{"compound": "adsorbate-free Ir(111)", "system": "surface Ir atom (bonded to 9 Ir, and to O of the adsorbate; 0.1 Å above the adsorbate-free surface's top heavy atom; one of 2 alike) beside the adsorbed product of the step H2O → OH* + H* (H2O dissociates at a bond to H), coverage 0.98 per nm²", "method": "PBEsol ΔSCF on r²SCAN+rVV10 geometries", "remark": "the product may have lower forms", "Ir 4f7/2 core-level binding energy relative to EF (calibrated against one experimental peak) [eV]": 60.61, "Ir 4f7/2 CLS relative to the substrate component [eV]": -0.20}